Calculated properties

## MoRu₄Cu (space group No. 97)
HSE06 results
remark: doubtful: it includes the strain energy of another functional's geometry
formation enthalpy: 0.47 eV/atom

## PrFe₂C₂ (space group No. 139)
PBEsol+SOC results
magnetic moment: 0.31 μ_B/atom

## Ga₈Pb (space group No. 139), on the lattice of Al8Pb
LDA results
N(E) within ~0.2 eV of E_F: 0.386 states/eV per atom

## CTe2 (space group Pbcn), +0.8% biaxial strain in the (001) plane
HSEsol results
remark: doubtful
electron effective mass: 0.74 m₀

## TiRhCoPb (space group F-43m)
PBEsol+DMFT results
remark: not the ground state
largest lasting magnetic moment of any d shell in the paramagnetic regime: 1.238 μB
max. d-shell μ_inst: 1.659 μB

## Y₆WS₁₂ (space group No. 148)
PBEsol results
V/N: 22.4 Å3/atom

## AuCu (space group No. 221)
r2SCAN results
N(E) within ~0.2 eV of E_F: 0.291 states/eV per atom
avg. Fermi velocity v_F: 11.26 10⁵ m/s

## Al₇InAs₈ (space group No. 164)
r2SCAN+D3(BJ) results
N(E) within ~0.4 eV of E_F: 0.208 states/eV per atom

## Ta₄CoCu₃Al₄ (space group No. 38), at 15 GPa
PBEsol results
V/N: 13.1 Å3/atom

## Hf2ZrNi4Sb4 (space group I-42m)
r2SCAN results
V/N: 19.9 Å3/atom

## V₂Pt₂S₆TeSe (space group No. 8), on the lattice of Nb2Pt2S6TeSe
HSEsol results
magnetic moment: 0.22 μ_B/atom

## YCo₂Sb₂ (space group No. 139)
LDA results
magnetic moment: 0.26 μ_B/atom

## Ga3Al5P7As (space group R3m)
MACE-MPA-0 (machine-learned potential) results
bulk elastic modulus: 89 GPa

## tin (Sn) (space group No. 63), -3% biaxial strain in the (001) plane
LDA results
N(E) within ~0.4 eV of E_F: 0.117 states/eV per atom

## RaCaScPO₆ (space group No. 216)
PET-MAD-S 1.6 (machine-learned potential) results
remark: without LO-TO splitting
ω_max(Γ): 750 cm-1

## Ta3MoW2C3 (space group P3m1)
MACE-MPA-0 (machine-learned potential) results
lowest zone-center optical phonon frequency (negative if imaginary): 51.87 cm-1